DFT results

Sc2HfN3 [Immm] was studied in rMS-RPBEl, where its cell volume per atom equals 11.6 Å³ per atom.
trigonal Al₂C [P3̄m1] was studied in DFT (PBEsol), where its phonon resistivity ρph perpendicular to c at room temperature equals 12.94 micro-ohm cm, its phonon contribution to the c-axis resistivity at room temperature equals 12.10 micro-ohm cm, its dimensionless electron–phonon coupling λel-ph equals 0.271 and its electron mean free path at room temperature equals 18.83 nm.
Within r2SCAN meta-GGA, rhombohedral Lu₂Al₂GaN₅ [R3̄m] (-3.6% strain along [11̄00], no Poisson relaxation) is found to have an avg. NN distance rNN of 2.101 Å, a shortest N–neighbor distance in the first coordination shell of 2.047 Å and a longest N–neighbour distance in the first coordination sphere of 2.275 Å.
Within HSE06 hybrid DFT, hexagonal vanadium disilicide (VSi₂) [P6₂22] (cell parameters taken from HfSi₂) is found to have a DOS within ~0.2 eV of EF of 0.442 states/eV per atom.
trigonal Mo₂CuAl₉ [P312] was studied in DFT (PBEsol) (remark: without LO-TO splitting), where its highest phonon wavenumber at q = 0 (without LO–TO splitting) equals 392 cm-1.
Within r²SCAN+SOC, hexagonal Zn₃Si [P6₃/mmc] (cell parameters taken from Cu₃Si) is found to have a DOS within ~0.2 eV of EF of 0.303 states/eV per atom.
orthorhombic Sc₅SbP₄ [Immm] (cell parameters taken from Y₅SbP₄) was studied in DFT (PBEsol) (remark: without LO-TO splitting), where its highest phonon wavenumber at q = 0 (without LO–TO splitting) equals 268 cm-1.
ε-elemental iron ([0001]–[11̄00] shear strain: +2.25%) was studied in revTPSS, where its DOS within ~0.2 eV of EF equals 1.199 states/eV per atom, its mean magnitude of the group velocity on the Fermi surface equals 3.714 10⁵ m/s, its energy difference ΔE with respect to the unstrained lattice equals 2.948 meV/atom and its stress in shear equals 4.279 GPa.
Within r2SCAN meta-GGA, monoclinic CsAlS₂ [C2/c] is found to have a lowest ω_opt(Γ) (< 0 if imaginary) of 38.11 cm-1, an orientationally averaged electronic relative permittivity εr,∞ of 3.254 and a mean long-wavelength refractive index of 1.804.
TiGe3C4 [P3m1] was studied in DFT-LDA, where its CBM effective mass equals 0.66 m_0.
Within HSE06 hybrid DFT, BaIn2Ga2 [I4/mmm] is found to have a compression modulus of 44 GPa.
tetragonal Y₂IrPdC [P4/mmm] was studied in PET-OMat-S (machine-learned potential), where its arithmetic mean of the Voigt and Reuss shear moduli equals 55.18 GPa, its E_Hill equals 143.4 GPa, its c11 equals 195.3 GPa, its c12 equals 47.50 GPa, its c13 equals 52.54 GPa and its c33 equals 448.9 GPa.
Within HSE06 hybrid DFT, omega-tantalum metal (remark: without LO-TO splitting) is found to have a highest phonon wavenumber at q = 0 (without LO–TO splitting) of 155 cm-1.
rhombohedral Al₅P₂As₂Bi [R3m] (under biaxial strain of -1.5% in the (0001) plane, other dimensions fixed) was studied in r²SCAN+SOC, where its DOS within ~0.2 eV of EF equals 0.071 states/eV per atom.
Within MS2, orthorhombic K₂Li₄BiAs [Pmm2] is found to have a cell volume per atom of 25.9 Å³ per atom.
tetragonal Ca₂CuIn [P4/mmm] was studied in DFT (PBEsol), where its compression modulus equals 40 GPa.
Within DFT (PBEsol), TaRhCoCu [F-43m] is found to have a DOS within ~0.2 eV of EF of 0.296 states/eV per atom, a mean magnitude of the group velocity on the Fermi surface of 4.128 10⁵ m/s, an arithmetic mean of the Voigt and Reuss shear moduli of 48.17 GPa, an E_Hill of 135.7 GPa, a c11 of 257.0 GPa and a c12 of 240.5 GPa.
Within MACE-MPA-0 (machine-learned potential), La2Ni4ZnGe3 [P-4m2] (on the lattice of La2Rh4ZnGe3) (remark: without LO-TO splitting) is found to have a highest phonon wavenumber at q = 0 (without LO–TO splitting) of 168 cm-1.
La2Si [Cmcm] was studied in HSE03+SOC, where its theoretical Eg equals 0.00 eV.
Within HISS, tetragonal TiVSi [P4/nmm] (remark: without LO-TO splitting) is found to have a highest phonon wavenumber at q = 0 (without LO–TO splitting) of 426 cm-1.
PbSnSSe [R3m] was studied in HSE06 hybrid DFT, where its formation energy per atom equals -0.48 eV per atom.
SrN [C2/m] was studied in SOGGA, where its formation energy per atom equals -0.60 eV per atom.
orthorhombic VNiIrPt [Pmmm] was studied in DFT (PBEsol), where its DOS within ~0.2 eV of EF equals 1.092 states/eV per atom, its mean magnitude of the group velocity on the Fermi surface equals 2.316 10⁵ m/s, its spin polarisation in the vicinity of the Fermi level equals 31.45 % and its largest local magnetic moment (spin contribution) equals 0.407 μB.
Within r2SCAN meta-GGA, orthorhombic Li₂AgAuHfS₄ [I222] is found to have an orientationally averaged electronic relative permittivity εr,∞ of 5.162 and a mean long-wavelength refractive index of 2.272.
orthorhombic NiAl₂ [Immm] was studied in HSE06 hybrid DFT, where its DOS within ~0.2 eV of EF equals 0.205 states/eV per atom and its mean magnitude of the group velocity on the Fermi surface equals 9.724 10⁵ m/s.
rhombohedral yttrium(III) bromide (YBr₃) [R3̄] was studied in HSE06+D3(BJ), where its cell volume per atom equals 33.0 Å³ per atom.
rhombohedral BaS₂O₆ [R3] was studied in r²SCAN+D3(BJ), where its lowest ω_opt(Γ) (< 0 if imaginary) equals 64.97 cm-1.
triclinic In₂BAlSb₂P₂ [P1] was studied in DFT (PBEsol), where its harmonic mean of the directional hole effective masses equals 0.114 m_0.
tetragonal Cu₂InAlS₄ [I4̄2m] ([001] axis strained uniaxially by -4.5%) was studied in DFT (PBEsol), where its cell volume per atom equals 19.1 Å³ per atom.
Within DFT (PBEsol), orthorhombic ScAlTa₂O₈ [Cmmm] is found to have a compression modulus of 212 GPa.
monoclinic BeZn₂CdSeTe₃ [Pm] (external pressure of 8 GPa) was studied in MACE-MPA-0 (machine-learned potential), where its cell volume per atom equals 24.7 Å³ per atom.
rhombohedral Ni₅Al₂ [R3̄m] was studied in r2SCAN meta-GGA (remark: without LO-TO splitting), where its highest phonon wavenumber at q = 0 (without LO–TO splitting) equals 371 cm-1.